DFT results

Formula, Case, Functional, Remark, Quadrupole coupling constant C_Q of ¹¹⁵In [MHz]
"InGaZnO4 (amorphous, low density, 5.24 g/cm³)", "In atom (bonded to 6 O at 2.07 to 2.65 Å), quenched sample no. 6, free of defects", r2SCAN with semicore states, "such values missed their lab check, which had only other elements; a learned potential made the glass", 320